When anatase-phase TiO2 in which 1 Zn and 2 Sb replace Ti atoms in a cell of 8 formula units (lowest arrangement found, stress-free) is calculated with LDA (remark: the same calculation in r2SCAN+rVV10 missed its lab check; these methods wrongly put other TiO2 phases below rutile), the total energy referenced to the rutile polymorph is 79.0 meV per formula unit. When an O atom (bonded to 1 In and 3 Zn; 3.91 Å from the defect) at interstitial H (charge -1; as H on metal; nearest metals Zn at 1.8 Å, Zn at 1.9 Å, In at 2.1 Å, Zn at 2.9 Å and Zn at 3.0 Å) in amorphous oxide of In and Zn in the atomic ratio 1:3 is calculated with r²SCAN (remark: not checked against measurements; a learned potential made the glass; usually not the lowest form at this charge; without the cell's charged background, about 0.2 eV higher per unit of positive charge; with the core hole its sign may differ), the O 1s XPS binding energy shift (initial-state approximation) referenced to the mean of all O sites in the defect-free film is -0.12 eV and the initial-state chemical shift of the O 1s XPS binding energy from the same atom's defect-free value is -0.07 eV. We ran PBEsol + defect scattering theory on Cl substituting for Al in HfAl3 (space group No. 139) (the 2b Al site, D022 structure) (remark: not checked against measurements) and found that its orientationally averaged specific residual resistivity (dilute limit) is 20.0 μΩ cm per at.%. When the reaction N-H* + SiH4 → N-SiH3* + H2 on amorphous Si2N2O functionalized with NH2 at 1.7/nm², OH at 3.4/nm² and NH at 3.4/nm² (1.18 nm² cell, gas at 10 Pa) is calculated with transition-state theory on rev-vdW-DF2//r2SCAN+rVV10 (remark: this method missed its lab check on sticking probabilities; its edge-sharing tetrahedra may be unusually reactive; one patch of a glass that a learned potential made; the slab has a lower form; with estimated vibrations), the lg(r_net / s⁻¹) per site, competing pathways excluded, T = 150 °C is -13.4, the lg(r_net / s⁻¹) per site, competing pathways excluded, T = 250 °C is -10.7, the lg(r_net / s⁻¹) per site, competing pathways excluded, T = 350 °C is -8.9 and the lg(r_net / s⁻¹) per site, competing pathways excluded, T = 450 °C is -7.5. When the loss of one H atom from adsorbed AlHI to the Mo(110) surface, leaving AlI* and H* is calculated with rev-vdW-DF2, the aluminum-hydrogen distance in the activated complex (bond being broken) is 1.91 angstrom, the magnitude of the TS imaginary frequency with the slab atoms held fixed is 141 cm⁻¹, the total net Bader charge of the adsorbed species in the TS geometry is -0.31 e and the ZPVE correction to the forward barrier height is -0.03 eV. We ran rev-vdW-DF2 on a single W dopant replacing a host atom 2.2 Å under the Ti(0001) surface (remark: magnetic, but relaxed without spin) and found that its vertical position of W above the clean surface's outermost atoms is -2.34 angstrom, its W offset from the lattice site is 0.25 angstrom, its nearest W–Ti separation is 2.63 angstrom, its Bader charge on W is -2.12 e and its largest shift in a host atom's position is 0.30 angstrom. When the reaction PCl3 → PCl2* + Cl* (opening one of the surface's Si-O bonds) on amorphous SiO2 dried to 1.4 free OH per nm², with strained Si atoms exposed (1.45 nm² cell) is calculated with rev-vdW-DF2//r2SCAN+rVV10 (remark: not checked against measurements; one patch of a glass that a learned potential made; the slab has a lower form), the ΔE_rxn (separated reactants → adsorbed products) is -1.42 eV. When the gas-phase reaction Ru(chd)(CO)2 + SiH3OH → RuH(OSiH3)(chd)(CO)2 (second reactant: a molecular model of a lone silanol, in its smallest model; surface modeled: silica; chd: 1,3-cyclohexadiene) is calculated with ωB97M-V//ωB97X-D3(BJ) (remark: not checked against measurements), the enthalpic barrier at 298 K from infinitely separated reactants along the singlet reaction path is 71.7 kJ mol⁻¹. We ran r2SCAN+rVV10 on antipolar orthorhombic (Pbca) ZrO2 with Be on 9.38% of the cation sites and compensating vacancies on 4.69% of the O sites (stress-free, one quasi-random Zr29Be3O61 cell) and found that its average QTAIM atomic charge of Be is 1.76 e, its average QTAIM atomic charge of Zr is 2.68 e and its average QTAIM atomic charge of O is -1.36 e. We ran PBE0-D3(BJ)//ωB97X-D3(BJ) on the gas-phase dissociative ionization e⁻ + Ru(acac)(CO)2 → Ru(acac)(CO) + CO⁺ + 2 e⁻ (acac: acetylacetonato) (remark: not checked against measurements) and found that its thermochemical threshold E_th(0 K) is 16.43 eV. We ran r²SCAN on a vacancy of O next to interstitial H in InGaZnO4 (space group P2/m) (with its cations ordered, on the O site with 1 Ga + 3 In neighbours at a mean 2.15 Å, net spin 0 μB at charge +3 and 1 μB at charge +2, in a metastable form at charge +2) (remark: one charge is never the lowest (negative U); the pair isn't bound at some charges; from an extrapolated curve; such values missed their lab check) and found that its Franck–Condon relaxation energy in charge state +2 after a vertical transition from charge state +3 is 0.58 eV and its Huang-Rhys parameter for charge state +2, from the relaxed geometry of charge state +3 is 23. When a C atom (in CH3Ga; bonded to 3 H and Ga) of reacted GaMe3 (split into CH3Ga (on Ru), CH3 (on Ru) and CH3 (on Al and Ru)) on bare RuAl(110) (coverage 1.00 per nm²) is calculated with PBEsol ΔSCF on r2SCAN+rVV10 geometries (remark: its lab check passed, but had no case like this; other products may be lower), the C 1s BE (vs. E_F, one-point calibration to experiment) is 283.91 eV. We ran r2SCAN+rVV10 on a free-standing (001) film of 6 cation layers cut from non-polar orthorhombic (Pbcn) HfO2 (indexed on a 4.9 × 5.7 × 5.2 Å cell, with 2 H2O taken up on each face per 28 Å² cell) (remark: not checked against measurements) and found that its bond length averaged over cation layer 1 as counted from each of the two surfaces is 2.081 angstrom, its bond length averaged over cation layer 2 as counted from each of the two surfaces is 2.083 angstrom and its bond length averaged over cation layer 3 as counted from each of the two surfaces is 2.081 angstrom. We ran r2SCAN on HSE06 geometries on a native Si interstitial in β-silicon nitride (space group No. 176) (charge -3, spin 1/2, about C3h symmetry, nucleus: N with 3 Si at 1.73 to 1.82 Å, 2.73 Å from the atom with the most spin, mean of 3 alike) and found that its C_Q(¹⁴N) is -2.43 MHz and its atomic spin population (Voronoi partitioning) is 0.006 electrons. We ran r²SCAN on an O atom (bonded to 2 In and 1 Ga; 2.99 Å from the defect) at an O vacancy holding one H (charge +1; as H on metal; the missing O was bonded to 2 In and 1 Ga; nearest metals In at 1.8 Å, In at 2.0 Å, Ga at 2.8 Å, In at 3.6 Å and Ga at 3.7 Å) in amorphous oxide of In and Ga in the atomic ratio 1:1 (remark: such values missed their lab check; a learned potential made the glass; includes a lasting rearrangement of the glass) and found that its ¹⁷O C_Q is 4.48 MHz and its electric-field-gradient (EFG) asymmetry η is 0.59. We ran r2SCAN ΔSCF on HSE06 geometries on a Hf atom (bonded to 7 O at 2.08 to 2.30 Å; 0.1 Å into the amorphous HfO2 from the interface) in a stack of HfO2 on InGaZnO4 (both amorphous) (remark: atoms' shifts narrowly missed their lab check; one small model of the interface; the frozen core made Hf's shifts 21% too large in test molecules) and found that its Hf 4f CLS vs. mean BE inside a-HfO2 is 0.02 eV.